Calculations on a (100) slab of Mo₄TaTi in Cmmm (8.9-Å-thick slab) with r²SCAN yield a mean distance to the nearest neighbour of 2.651 Å, a distance between the film's outermost nuclei of 6.611 Å and a shortest distance between two atoms of 2.599 Å.